Compound  Case  Method  Remark  Result
gas-phase reaction Ti(N(CH3)2)2Cl2 → TiH(N(CH3)2)Cl2 + CH3NCH2  -  rev-vdW-DF2//PBE0-D3(BJ)  not checked against measurements  reaction enthalpy at 298 K 217.1 kJ/mol
gas-phase reaction Ru(EtCp)(dmpd) → Ru(cyclo[C(CH2)CHCHCHCH])(dmpd) + CH3  dmpd: 2,4-dimethylpentadienyl  PBE0-D3(BJ)  not checked against measurements  reaction enthalpy at 298 K 328.1 kJ/mol; entropy change of the reaction at 298 K and 1 bar 175 J/(mol K)
homogeneous gas-phase silylation step AlH(CH3)2 + SiHCl3 → Al(SiCl3)(CH3)2 + H2  -  ωB97M-V//ωB97X-D3(BJ)  not checked against measurements  enthalpy of reaction at 298 K 2.5 kJ/mol; free enthalpy of reaction Δ_rG at 100 °C and 1 bar 16.6 kJ/mol; free enthalpy of reaction Δ_rG at 200 °C and 1 bar 21.1 kJ/mol; free enthalpy of reaction Δ_rG at 300 °C and 1 bar 25.5 kJ/mol; free enthalpy of reaction Δ_rG at 400 °C and 1 bar 29.8 kJ/mol
gas-phase reaction Ba(NEt2)2 → BaH(NEt2) + EtN=CHMe  -  r2SCAN-D4//PBE0-D3(BJ)  not checked against measurements  reaction enthalpy at 298 K 160.2 kJ/mol
gas-phase reaction AlH2(EtCp) → AlH2 + EtCp  -  ωB97M(2)//PBE0-D3(BJ)  not checked against measurements  reaction enthalpy at 298 K 341.7 kJ/mol
gas-phase reaction Hdmap → CH3CHCHN(CH3)CH3 + H2O  Hdmap: 1-dimethylamino-2-propanol  ωB97M(2)//PBE0-D3(BJ)  not checked against measurements  reaction enthalpy at 298 K 43.3 kJ/mol
the gas-phase abstraction WO2Cl2 + CH3 → WO2Cl + CH3Cl  -  r2SCAN-D4//ωB97X-D3(BJ)  the same calculation in ωB97M-V missed its lab check on transition metals' reaction enthalpies; strong spin-orbit coupling is left out  enthalpy of reaction at 298 K 118.7 kJ/mol
the gas-phase reaction BMe2(NMe2) → BHMe2 + MeN=CH2  -  PBE0-D3(BJ)  not checked against measurements  reaction enthalpy at 298 K 238.7 kJ/mol; ΔrS(298 K, 1 bar) 177 J/(mol K)
gas-phase abstraction Pt(CH3)2(cod) + OH → Pt(CH2)(CH3)(cod) + H2O  cod: 1,5-cyclooctadiene  PBE0-D3(BJ)//ωB97X-D3(BJ)  the same calculation in ωB97M-V missed its lab check on transition metals' reaction enthalpies  enthalpy of reaction at 298 K -87.7 kJ/mol
gas-phase oxidative addition Ru(CH3)Cp(CO) + SiH2Cl2 → RuH(SiHCl2)(CH3)Cp(CO)  -  PW6B95-D3(BJ)//ωB97X-D3(BJ)  the same calculation in ωB97M-V missed its lab check on transition metals' reaction enthalpies; the bond is only partly broken in the product  enthalpy of reaction at 298 K -170.9 kJ/mol
gas-phase reaction As(OEt)3 + HF → AsF(OEt)2 + EtOH  -  r2SCAN-D4//PBE0-D3(BJ)  not checked against measurements  reaction enthalpy at 298 K -31.4 kJ/mol
the gas-phase reaction MoCl5 + cyclo[CH2SiH2CH2SiH2] → Mo(CH2SiH2CH2SiH2Cl)Cl4  second reactant: a molecular model of a carbosilane ring of two Si; surface modeled: a low-k organosilicate  ωB97M-V//ωB97X-D3(BJ)  not checked against measurements  enthalpy of reaction at 298 K -131.4 kJ/mol; free enthalpy of reaction Δ_rG at 100 °C and 1 bar -68.7 kJ/mol; free enthalpy of reaction Δ_rG at 200 °C and 1 bar -50.7 kJ/mol; free enthalpy of reaction Δ_rG at 300 °C and 1 bar -32.6 kJ/mol; free enthalpy of reaction Δ_rG at 400 °C and 1 bar -14.5 kJ/mol
the gas-phase reaction WBr4 + NH3 → WBr3(NH2) + HBr  -  ωB97M-V//PBE0-D3(BJ)  not checked against measurements  reaction enthalpy at 298 K 42.6 kJ/mol; ΔG_rxn at 298 K and 1 bar 36 kJ/mol; ΔG_rxn at 500 K and 1 bar 30 kJ/mol; ΔG_rxn at 700 K and 1 bar 22 kJ/mol
gas-phase reaction Al(EtCp)I2 → Al(CH3)I2 + cyclo[C(CH2)CHCHCHCH]  -  PBE0-D3(BJ)  not checked against measurements  reaction enthalpy at 298 K 175.4 kJ/mol; entropy change of the reaction at 298 K and 1 bar 194 J/(mol K)
the gas-phase reaction Se(OEt)2 → SeH(OEt) + MeCHO  -  PBE0-D3(BJ)  not checked against measurements  reaction enthalpy at 298 K 22.3 kJ/mol; ΔrS(298 K, 1 bar) 183 J/(mol K)
gas-phase reaction TiCp2Cl2 + H2O → TiCpCl2(OH) + CpH  -  r2SCAN-D4//PBE0-D3(BJ)  not checked against measurements  reaction enthalpy at 298 K -15.4 kJ/mol
gas-phase reaction cyclo[C(CCH)CHCHCHCHCH] → cyclo[C(CCH)CHCCCHCH] + H2  -  CCSD(T)//PBE0-D3(BJ)  not checked against measurements  reaction enthalpy at 298 K 381.7 kJ/mol
the gas-phase ligand exchange Ni(CH2CHCH2)Cp + SiH3N(CH3)2 → Ni(N(CH3)2)Cp + SiH3CH2CHCH2  -  PBE0-D3(BJ)//ωB97X-D3(BJ)  not checked against measurements  enthalpy of reaction at 298 K 79.2 kJ/mol
gas-phase reaction In(NEt2)3 + HF → InF(NEt2)2 + HNEt2  -  PBE0-D3(BJ)  not checked against measurements  reaction enthalpy at 298 K -66.2 kJ/mol; ΔrS(298 K, 1 bar) 51 J/(mol K)
gas-phase formation of SiH2(CH3)2 and BH2CH3 from SiH(CH3)3 and BH3 via ligand exchange  -  CCSD(T)//ωB97X-D3(BJ)  not checked against measurements  enthalpy of reaction at 298 K -8.2 kJ/mol
gas-phase reaction Al(CH3CH(CH2)CH3)2(Me-amd) → Al(CH3CH(CH2)CH3)(Me-amd)(CH3) + CH3CHCH2  Me-amd: N,N'-dimethylacetamidinate  ωB97M(2)//PBE0-D3(BJ)  the same calculation in ωB97M-V missed its lab check  reaction enthalpy at 298 K 81.8 kJ/mol
gas-phase reaction In(vinyl)Cl2 → InHCl2 + C2H2  -  ωB97M(2)//PBE0-D3(BJ)  not checked against measurements  reaction enthalpy at 298 K 160.5 kJ/mol
gas-phase reaction MoOF4 + Si(OH)3(Si(OH)3) → MoO(Si(OH)3)F3 + SiF(OH)3  second reactant: a molecular model of an oxygen vacancy, which is an Si-Si bond; surface modeled: silica  CCSD(T)//ωB97X-D3(BJ)  not checked against measurements  enthalpy of reaction at 298 K -97.8 kJ/mol
gas-phase reaction Pt(CH2CHCH2)2 + N2H4 → Pt(CH2CHCH2)(NH2NH) + CH3CHCH2  -  r2SCAN-D4//ωB97X-D3(BJ)  the same calculation in ωB97M-V missed its lab check on transition metals' reaction enthalpies  enthalpy of reaction at 298 K 29.8 kJ/mol
gas-phase reaction V(OEt)4 + NH3 → V(NH2)(OEt)3 + EtOH  -  PBE0-D3(BJ)  not checked against measurements  reaction enthalpy at 298 K 46.7 kJ/mol; ΔrS(298 K, 1 bar) 23 J/(mol K)
gas-phase reaction Cu(hfac)2 → Cu(hfac)(CF3) + CF3C(O)CHCO  hfac: hexafluoroacetylacetonate  r2SCAN+rVV10//PBE0-D3(BJ)  not checked against measurements  reaction enthalpy at 298 K 243.0 kJ/mol
the gas-phase ligand exchange CuCl + SiH2I2 → CuI + SiH2ClI  -  r2SCAN-D4//ωB97X-D3(BJ)  not checked against measurements  enthalpy of reaction at 298 K -55.6 kJ/mol
the gas-phase oxidative addition MoCp(CO)(NO) + SiH2Cl2 → Mo(SiH2Cl)CpCl(CO)(NO)  -  ωB97M-V//ωB97X-D3(BJ) (ωB97X-V for some structures)  this method missed its lab check on transition metals' reaction enthalpies  enthalpy of reaction at 298 K -119.7 kJ/mol; free enthalpy of reaction Δ_rG at 100 °C and 1 bar -50.5 kJ/mol; free enthalpy of reaction Δ_rG at 200 °C and 1 bar -31.7 kJ/mol; free enthalpy of reaction Δ_rG at 300 °C and 1 bar -13.0 kJ/mol; free enthalpy of reaction Δ_rG at 400 °C and 1 bar 5.6 kJ/mol
gas-phase reaction CH2CHI → CH2CH + I  -  r2SCAN-D4//PBE0-D3(BJ)  -  reaction enthalpy at 298 K 252.3 kJ/mol
the gas-phase oxidative addition Pt(CH3)2(CO) + Si2H6 → Pt(SiH3)2(CH3)2(CO)  -  ωB97M-V//ωB97X-D3(BJ)  this method missed its lab check on transition metals' reaction enthalpies; a species has a lower, rearranged form; the bond is only partly broken in the product  enthalpy of reaction at 298 K -116.1 kJ/mol; free enthalpy of reaction Δ_rG at 100 °C and 1 bar -50.9 kJ/mol; free enthalpy of reaction Δ_rG at 200 °C and 1 bar -33.5 kJ/mol; free enthalpy of reaction Δ_rG at 300 °C and 1 bar -16.2 kJ/mol; free enthalpy of reaction Δ_rG at 400 °C and 1 bar 0.9 kJ/mol
gas-phase reaction TaBr5 → TaBr4 + Br  -  optB88-vdW//PBE0-D3(BJ)  not checked against measurements  reaction enthalpy at 298 K 295.0 kJ/mol
gas-phase reaction Al(CH3CH(CH3)O)Cl2 → AlHCl2 + CH3C(CH3)O  -  CCSD(T)//PBE0-D3(BJ)  not checked against measurements  reaction enthalpy at 298 K 180.9 kJ/mol